r2SCAN+rVV10 with HSE06 band edges run on Sr3P2O8(0001)/Y2MoO6(110) junction finished: valence band discontinuity ΔEv (positive if higher in Sr3P2O8) = -0.46 eV, conduction band discontinuity ΔEc (positive if higher in Sr3P2O8) = 3.75 eV
r2SCAN with HSE06 band edges run on AuSn/ZnO(000-1) interface (remark: this method failed its lab check) finished: Schottky barrier Φn = 0.36 eV, Schottky barrier Φp = 2.14 eV
r2SCAN+rVV10 run on Ir(100)/AlSb(100) interface (remark: this method failed a lab check: work of separation) finished: work of separation W_sep = 4.16 J m-2
r2SCAN with HSE06 band edges run on YSi/Si(001) interface, with In segregated at the interface (remark: this method failed its lab check) finished: Schottky barrier Φn = 0.39 eV, Schottky barrier Φp = 0.73 eV
dielectric-dependent PBE0 run on interface between Al2Si2O7 and InGaAs2 (remark: a learned potential made the glass; this method failed its lab check) finished: calculated forbidden gap width of the dielectric = 8.555 eV
r2SCAN+rVV10 with HSE06 band edges run on Pm-3m YAg(110) on P-3m1 CaCd2Sb2(0001) (remark: this method failed a lab check: a barrier's change between two metals on one substrate) finished: Schottky barrier Φn = 0.47 eV, Schottky barrier Φp = 0.11 eV
r2SCAN+rVV10 run on Al(110)/Bi2O2Se(103) interface (remark: this method failed a lab check: work of separation) finished: work of separation W_sep = 1.26 J m-2
r2SCAN+rVV10 run on NiB(010)/Sr4P2O(001) interface (remark: this method failed a lab check: work of separation) finished: work of separation W_sep = 1.12 J m-2